Simulation summary

Compound  Space group  observed  Theory  Remark  Result
NiPd2  Immm  -  r2SCAN meta-GGA  -  highest magnetic moment on any atom 1.13 μ_B; saturation magnetic polarisation Js 0.45 T; spin polarization ratio at the Fermi energy (absolute value) 68 %; lowest energy among non-FM spin configurations, referenced to FM 61 meV per magnetic atom
Tm2Cr2O7  Cm  -  r2SCAN+U  4f moments left out  highest magnetic moment on any atom 1.54 μ_B; saturation magnetic polarisation Js 0.00 T; lowest energy among non-FM spin configurations, referenced to FM -25 meV per magnetic atom
Ge2MoN4  P21/m  -  r2SCAN meta-GGA  -  highest magnetic moment on any atom 0.69 μ_B; saturation magnetic polarisation Js 0.00 T; lowest energy among non-FM spin configurations, referenced to FM -68 meV per magnetic atom
HoCdMnScO6  F-43m  -  r2SCAN+U  4f moments left out  highest magnetic moment on any atom 2.47 μ_B; saturation magnetic polarisation Js 0.00 T; lowest energy among non-FM spin configurations, referenced to FM -21 meV per magnetic atom
CrNiSi2  Pnma  -  r2SCAN meta-GGA  -  highest magnetic moment on any atom 0.89 μ_B; saturation magnetic polarisation Js 0.00 T; spin polarization ratio at the Fermi energy (absolute value) 0.00 %; lowest energy among non-FM spin configurations, referenced to FM -14 meV per magnetic atom
Ti6Ge  P-6m2  -  r2SCAN meta-GGA  -  highest magnetic moment on any atom 0.61 μ_B; saturation magnetic polarisation Js 0.00 T; spin polarization ratio at the Fermi energy (absolute value) 0.00 %
MnO  C2/c  MnO (Fm-3m): ordered moment = 4.58 μB (for Mn)  r2SCAN meta-GGA  -  highest magnetic moment on any atom 4.01 μ_B; saturation magnetic polarisation Js 0.00 T
Bi2CrSbS6  P21/m  -  r2SCAN+rVV10  the magnetic order is undecided  highest magnetic moment on any atom 2.80 μ_B; saturation magnetic polarisation Js 0.15 T; lowest energy among non-FM spin configurations, referenced to FM 0.0 meV per magnetic atom
HfMoO4  I41/a  -  r2SCAN+U  -  highest magnetic moment on any atom 1.26 μ_B; saturation magnetic polarisation Js 0.37 T; lowest energy among non-FM spin configurations, referenced to FM 2 meV per magnetic atom
Zn2Nb2Se5  P1  -  r2SCAN+rVV10  -  highest magnetic moment on any atom 0.68 μ_B; saturation magnetic polarisation Js 0.00 T; spin polarization ratio at the Fermi energy (absolute value) 0.00 %
CaCoCrVSe6  P1  -  r2SCAN meta-GGA  the magnetic order is undecided  highest magnetic moment on any atom 2.85 μ_B; saturation magnetic polarisation Js 0.28 T; spin polarization ratio at the Fermi energy (absolute value) 97 %; lowest energy among non-FM spin configurations, referenced to FM 3 meV per magnetic atom
Mn2F5  P-1  -  HSE06 hybrid DFT  -  highest magnetic moment on any atom 4.20 μ_B; saturation magnetic polarisation Js 0.00 T; lowest energy among non-FM spin configurations, referenced to FM -9 meV per magnetic atom
LuScCr4Si4  C2/m  -  r2SCAN meta-GGA  -  highest magnetic moment on any atom 2.71 μ_B; saturation magnetic polarisation Js 0.00 T; spin polarization ratio at the Fermi energy (absolute value) 0.00 %
CuNiHfO4  P-1  -  r2SCAN+U  the magnetic order is undecided  highest magnetic moment on any atom 1.68 μ_B; saturation magnetic polarisation Js 0.16 T
Fe2MoO6  P6_3/mmc  -  r2SCAN+U  -  highest magnetic moment on any atom 3.82 μ_B; saturation magnetic polarisation Js 0.00 T; lowest energy among non-FM spin configurations, referenced to FM -197.7 meV per magnetic atom
MnSnS2  Pmn2_1  -  r2SCAN+rVV10  -  highest magnetic moment on any atom 4.10 μ_B; saturation magnetic polarisation Js 0.00 T; lowest energy among non-FM spin configurations, referenced to FM -126 meV per magnetic atom